Simulation summary

| Crystal | Symmetry | System | Theory | Remark | Result |
|---|---|---|---|---|---|
| HfO2 | Pca21 | vacancy of O, on the O site with 4 Hf neighbours at a mean 2.18 Å, net spin 0 μB at charge +2 and 1 μB at charge +1, in a metastable form at charge +1 | r2SCAN | from an extrapolated curve; such barriers missed their lab check, and real ones can be far lower | classical e⁻ capture barrier (CCD curve crossing, q_initial = +2) 0.08 eV |
| diamond cubic silicon | - | substitutional N, M_tot = 1 μ_B at q = 0, M_tot = 0 μ_B at q = -1 | HISS | from an extrapolated curve; such barriers missed their lab check, and real ones can be far lower | hole capture barrier Eb (classical, CCD, initial charge state q = -1) 0.62 eV |
| wurtzite gallium(III) nitride | - | gallium–nitrogen divacancy, M_tot = 1 μ_B at q = +1, M_tot = 0 μ_B at q = 0 | r2SCAN | from an extrapolated curve; such barriers missed their lab check, and real ones can be far lower | hole capture barrier Eb (classical, CCD, initial charge state q = 0) 0.21 eV |
| beta-silicon nitride | P6₃/m, no. 176 | Sb replacing N, 3-coordinate N site, mean N–Si bond length 1.74 Å, spin-only moments 1 μB (charge +3) and 0 μB (charge +2), charge +2 in a higher-lying local minimum | DD-r²SCAN | it has rearranged away from the named sites; such barriers missed their lab check, and real ones can be far lower | hole capture barrier Eb (classical, CCD, initial charge state q = +2) 0.01 eV; ΔEb for h⁺ capture (Marcus), initial charge state +2 0.01 eV |
| 4H-silicon carbide | - | Cu replacing Si, at the h site of Si, total magnetic moment 2 μ_B for q = +1 and 3 μ_B for q = 0 | HISS | the spin is unsure; such barriers missed their lab check, and real ones can be far lower | hole capture barrier Eb (classical, CCD, initial charge state q = 0) 0.00 eV; ΔEb for h⁺ capture (Marcus), initial charge state 0 0.01 eV |
| alpha-aluminium oxide | - | Al monovacancy, N↑ − N↓ equivalent to 2 μB at q = +1 and 3 μB at q = 0, higher-lying local minimum at q = +1 | r2SCAN | may be a broken-symmetry spin state; the spin is unsure; such barriers missed their lab check, and real ones can be far lower | hole capture barrier Eb (classical, CCD, initial charge state q = 0) 0.06 eV; ΔEb for h⁺ capture (Marcus), initial charge state 0 0.06 eV |
| α-quartz silicon dioxide | P3₂21, no. 154 | Pt at an interstitial site, M_tot = 0 μ_B at q = +2, M_tot = 1 μ_B at q = +1 | r2SCAN | a lower electronic state was found; such barriers missed their lab check, and real ones can be far lower | hole capture barrier Eb (classical, CCD, initial charge state q = +1) 0.01 eV; ΔEb for h⁺ capture (Marcus), initial charge state +1 0.03 eV |